Pd₃PtTe₈ (P3̄m1), indium substituting for palladium (In_Pd) (site 2 of 2), substitution level 1/9
functional: MACE-MPA-0 (machine-learned potential)
substitution energy: 0.58 eV

Sr2CuSi2O7 (P-421m), In substituting for Cu, 1 in 4
functional: AM05
remark: doubtful: it includes the strain energy of another functional's geometry
substitution energy: -2.69 eV

1T-PtS₂, calcium substituting for platinum (Ca_Pt), substitution level 1/9
functional: HSE06
remark: doubtful: it includes the strain energy of another functional's geometry
substitution energy: 0.32 eV

SnTi₂ZrS₈ (P2/m), gallium substituting for tin (Ga_Sn), substitution level 1/4
functional: vdW-DF-cx
remark: doubtful: it includes the strain energy of another functional's geometry
substitution energy: -0.17 eV

FeAgS₂O₈ (C2/m), titanium substituting for iron (Ti_Fe), substitution level 1/4
functional: PBEsol
remark: not the ground state
substitution energy: -5.48 eV

Nb₆Mg₃O₁₁ (P3̄m1), scandium substituting for magnesium (Sc_Mg) (4-fold site), substitution level 1/6
functional: HSE06
remark: doubtful: it includes the strain energy of another functional's geometry
substitution energy: -0.74 eV

NbZrSe₄, bismuth substituting for zirconium (Bi_Zr) in a sheet, substitution level 1/6
functional: HSE06
substitution energy: 3.61 eV

ZrScN₂ (R3̄m), oxygen substituting for nitrogen (O_N), substitution level 1/14
functional: LDA
remark: doubtful: it includes the strain energy of another functional's geometry
substitution energy: -2.06 eV

La3Ru2Sn7 (P2/m), Sb substituting for Sn (site 3 of 4), 1 in 14
functional: PBEsol
substitution energy: -0.23 eV

Sn₃Ge₂S₅Se₅ (P1), tellurium substituting for sulfur (Te_S) (site 2 of 5), substitution level 1/10
functional: rVV10
substitution energy: 0.71 eV

Ti₅Ge₃ (P6₃/mcm), ruthenium substituting for germanium (Ru_Ge), substitution level 1/12
functional: PBEsol
substitution energy: 1.71 eV

GaIr₃Y₂Si₄ (P4̄m2), cadmium substituting for gallium (Cd_Ga), substitution level 1/4
functional: LDA
remark: doubtful: it includes the strain energy of another functional's geometry
substitution energy: 0.60 eV